First-principles data

Q: What does SevenNet-l3i5 (machine-learned potential) give for tetragonal LiCuF<sub>2</sub> in P4/mmm, tetragonal (remark: doubtful: it relaxed to a cell whose proportions differ from the given one's by over 8%)?
A: The volume is 11 Å³/atom.

Q: What does DFT-PBE give for monoclinic Sc<sub>2</sub>InBN<sub>4</sub> in P2/m, monoclinic?
A: The volume is 13 Å³/atom.

Q: What does TPSS give for trigonal Ti<sub>2</sub>HfCN<sub>2</sub> in P3m1, trigonal (biaxial ε<sub>∥</sub> = +2.4%, (0001) plane)?
A: The volume is 11 Å³/atom.

Q: What does DFT-PBEsol give for rhombohedral Cs<sub>2</sub>NaCoF<sub>6</sub> in R-3m, rhombohedral?
A: The volume is 17 Å³/atom.